Q: What does DFT (r2SCAN) give for calcium interstitial in hydrogenated SiCN glass, 21 at.% hydrogen (charge 0, mean over cells' lowest sites) (remark: this method missed its lab check; the glass is a bond-switching model; the guest binds to a flaw of the glass in some cells)?
A: The distance from Ca to its nearest atom is 2.32 Å.